First-principles data

Within DFT-LDA, layered hexagonal (held flat) AlN with Sr on 4.17% of the cation sites and Sn on 4.17% of the cation sites (stress-free, one quasi-random Al44Sr2Sn2N48 cell) (remark: not checked against measurements) is found to have an energy relative to the wurtzite phase of 229.0 meV per formula unit.
layered hexagonal phase of AlN containing zinc at 16.7% and zirconium at 16.7% of the cation sites, constrained to stay flat (stress-free, one quasi-random Al32Zn8Zr8N48 cell) was studied in DFT-LDA (remark: not checked against measurements), where its energy relative to the wurtzite phase equals 132.9 meV per formula unit.
layered hexagonal GaN doped with 25 cat% Lu, held flat (stress-free, one quasi-random Ga36Lu12N48 cell) was studied in r²SCAN+rVV10 (remark: not checked against measurements), where its energy relative to the wurtzite phase equals 297.6 meV per formula unit.
Within r²SCAN+rVV10, the layered hexagonal polymorph of ZnO (kept unbuckled) with magnesium on 50% of all metal sites and every other basal plane left dopant-free (stress-free, Zn24Mg24O48 cell) (remark: not checked against measurements) is found to have an energy relative to the wurtzite phase of 0.1 meV per formula unit.
rock salt GaN with Zn on 4.17% of the cation sites and Zr on 4.17% of the cation sites (stress-free, one quasi-random Ga44Zn2Zr2N48 cell) was studied in GGA-PBEsol (remark: the same calculation in r2SCAN+rVV10 missed its lab check), where its energy relative to the wurtzite phase equals 765.1 meV per formula unit.
layered hexagonal phase of AlN containing zinc at 12.5% and zirconium at 12.5% of the cation sites, constrained to stay flat (stress-free, one quasi-random Al36Zn6Zr6N48 cell) was studied in GGA-PBEsol (remark: not checked against measurements), where its energy relative to the wurtzite phase equals 135.8 meV per formula unit.
layered hexagonal (held flat) AlN with In on 25% of the cation sites, with the dopants filling whole columns along c (stress-free, Al36In12N48 cell) was studied in DFT-LDA (remark: not checked against measurements), where its energy relative to the wurtzite phase equals 332.9 meV per formula unit.
rock salt GaN with Ca on 4.17% of the cation sites and Ti on 4.17% of the cation sites (stress-free, one quasi-random Ga44Ca2Ti2N48 cell) was studied in DFT-LDA (remark: the same calculation in r2SCAN+rVV10 missed its lab check), where its energy relative to the wurtzite phase equals 732.9 meV per formula unit.
Within DFT-LDA, cubic rocksalt (B1) AlN with zinc and silicon substituting 25% and 25% of the cations, respectively (stress-free, one quasi-random Al24Zn12Si12N48 cell) (remark: the same calculation in r2SCAN+rVV10 missed its lab check) is found to have an energy relative to the wurtzite phase of 466.7 meV per formula unit.
Lu-doped rocksalt AlN with 33.3% of the cation sites substituted (stress-free, one quasi-random Al32Lu16N48 cell) was studied in HSE06 on r²SCAN+rVV10 geometries (remark: the same calculation in r2SCAN+rVV10 missed its lab check), where its energy relative to the wurtzite phase equals 272.2 meV per formula unit.
B-doped rocksalt Ga0.75Sc0.25N with 12.5% of the cation sites substituted (stress-free, one quasi-random Ga30Sc12B6N48 cell) was studied in r²SCAN (remark: the same calculation in r2SCAN+rVV10 missed its lab check), where its energy relative to the wurtzite phase equals 451.8 meV per formula unit.
zinc-blende-type GaN alloyed with Y at a cation fraction of 41.7% (stress-free, one quasi-random Ga28Y20N48 cell) was studied in HSE06 on r²SCAN+rVV10 geometries (remark: not checked against measurements), where its energy relative to the wurtzite phase equals 87.5 meV per formula unit.
Within r²SCAN+rVV10, rock-salt Al0.67Sc0.33N with 12.5% Hf substitution and 4.17% compensating cation vacancies (both per cation site) (stress-free, one quasi-random Al24Sc16Hf6N48 cell) (remark: this method missed its lab check) is found to have an energy relative to the wurtzite phase of 17.7 meV per formula unit.
rock-salt AlN with 12.5% Hf substitution and 4.17% compensating cation vacancies (both per cation site) (stress-free, one quasi-random Al40Hf6N48 cell) was studied in HSE06 on r²SCAN+rVV10 geometries (remark: the same calculation in r2SCAN+rVV10 missed its lab check), where its energy relative to the wurtzite phase equals 203.1 meV per formula unit.
Within r²SCAN, layered hexagonal (held flat) GaN with Zn on 25% of the cation sites and Ti on 25% of the cation sites (stress-free, one quasi-random Ga24Zn12Ti12N48 cell) (remark: not checked against measurements) is found to have an energy relative to the wurtzite phase of 238.3 meV per formula unit.
Within r²SCAN, cubic rocksalt (B1) GaN with magnesium and titanium substituting 4.17% and 4.17% of the cations, respectively (stress-free, one quasi-random Ga44Mg2Ti2N48 cell) (remark: the same calculation in r2SCAN+rVV10 missed its lab check) is found to have an energy relative to the wurtzite phase of 828.8 meV per formula unit.
rock salt Ga0.75Sc0.25N with Lu on 12.5% of the cation sites (stress-free, one quasi-random Ga30Sc12Lu6N48 cell) was studied in DFT-LDA (remark: the same calculation in r2SCAN+rVV10 missed its lab check), where its energy relative to the wurtzite phase equals 301.1 meV per formula unit.
zinc blende Al0.67Sc0.33N co-doped with 2.08% Mg and 2.08% Ti on the cation sites (stress-free, one quasi-random Al30Sc16TiMgN48 cell) was studied in DFT-LDA (remark: not checked against measurements), where its energy relative to the wurtzite phase equals 113.0 meV per formula unit.
zirconium-doped zinc blende Al0.75Sc0.25N, 6.25% of cation sites, with vacancy compensation on 2.08% of cation sites (stress-free, one quasi-random Al32Sc12Zr3N48 cell) was studied in r²SCAN (remark: not checked against measurements), where its energy relative to the wurtzite phase equals 134.9 meV per formula unit.
layered hexagonal Al0.67Sc0.33N doped with 4.17 cat% La, held flat (stress-free, one quasi-random Al30Sc16La2N48 cell) was studied in DFT-LDA (remark: not checked against measurements), where its energy relative to the wurtzite phase equals 86.4 meV per formula unit.
layered hexagonal GaN doped with 8.33 cat% Er, held flat (stress-free, one quasi-random Ga44Er4N48 cell) was studied in GGA-PBEsol (remark: not checked against measurements), where its energy relative to the wurtzite phase equals 393.6 meV per formula unit.
Within r²SCAN, silicon-doped zinc blende Al0.75Sc0.25N, 6.25% of cation sites, with vacancy compensation on 2.08% of cation sites (stress-free, one quasi-random Al32Sc12Si3N48 cell) (remark: not checked against measurements) is found to have an energy relative to the wurtzite phase of 90.5 meV per formula unit.
Within r²SCAN, Lu-doped rocksalt AlN with 41.7% of the cation sites substituted (stress-free, one quasi-random Al28Lu20N48 cell) (remark: the same calculation in r2SCAN+rVV10 missed its lab check) is found to have an energy relative to the wurtzite phase of 238.1 meV per formula unit.
Within HSE06 on r²SCAN+rVV10 geometries, layered hexagonal AlN doped with 25 cat% Yb, held flat (stress-free, one quasi-random Al36Yb12N48 cell) (remark: not checked against measurements) is found to have an energy relative to the wurtzite phase of 205.2 meV per formula unit.
layered hexagonal GaN doped with 16.7 cat% Nd, held flat (stress-free, one quasi-random Ga40Nd8N48 cell) was studied in r²SCAN+rVV10 (remark: not checked against measurements), where its energy relative to the wurtzite phase equals 396.8 meV per formula unit.
Within r²SCAN, rock salt GaN with Er on 25% of the cation sites (stress-free, one quasi-random Ga36Er12N48 cell) (remark: the same calculation in r2SCAN+rVV10 missed its lab check) is found to have an energy relative to the wurtzite phase of 570.2 meV per formula unit.
Within GGA-PBEsol, zinc-blende-type AlN alloyed with Sc at a cation fraction of 16.7% (stress-free, one quasi-random Al40Sc8N48 cell) (remark: not checked against measurements) is found to have an energy relative to the wurtzite phase of 61.0 meV per formula unit.
Within r²SCAN, zinc-blende-type AlN alloyed with Sc at a cation fraction of 25% (stress-free, one quasi-random Al36Sc12N48 cell) (remark: not checked against measurements) is found to have an energy relative to the wurtzite phase of 98.9 meV per formula unit.
Within GGA-PBEsol, layered hexagonal GaN doped with 50 cat% Er, held flat (stress-free, one quasi-random Ga24Er24N48 cell) (remark: not checked against measurements) is found to have an energy relative to the wurtzite phase of 124.6 meV per formula unit.
layered hexagonal Ga0.75Sc0.25N doped with 4.17 cat% Gd, held flat (stress-free, one quasi-random Ga34Sc12Gd2N48 cell) was studied in r²SCAN+rVV10 (remark: not checked against measurements), where its energy relative to the wurtzite phase equals 249.6 meV per formula unit.
zinc blende Al0.75Sc0.25N with compensating cation and N vacancies on 4.17% and 4.17% of their respective sites (stress-free, one quasi-random Al34Sc12N46 cell) was studied in GGA-PBEsol (remark: not checked against measurements), where its energy relative to the wurtzite phase equals 108.0 meV per formula unit.
rock salt Al0.75Sc0.25N with Mg on 6.25% of the cation sites and compensating vacancies on 2.08% of the N sites (stress-free, one quasi-random Al33Sc12Mg3N47 cell) was studied in GGA-PBEsol (remark: the same calculation in r2SCAN+rVV10 missed its lab check), where its energy relative to the wurtzite phase equals 32.6 meV per formula unit.